r2SCAN gives GaBe2NaCl6 (C2/c, monoclinic) an electrons per atom (filled shells, Ga 4s) of 1.9, a band centre from the valence band top (filled shells, Ga 4s) of -2.10 eV, an electrons per atom (filled shells, Ga 4p) of 0.7, an electrons per atom (filled shells, Cl 3p) of 5.4 and a band centre from the valence band top (filled shells, Cl 3p) of -2.27 eV.